Computed values

Task: estimate the HSE06+D3(BJ)//r2SCAN+rVV10 result for a 4-atom In cluster on β-Si3N4(10-10) with 4.5 NH2 and 4.5 NH per nm² (unreacted with the surface) (remark: the same calculation in r2SCAN+rVV10 missed its lab check; may include a change of the surface itself).
Answer: energy change on going from the flat-lying to the heaped or upright form 0.67 eV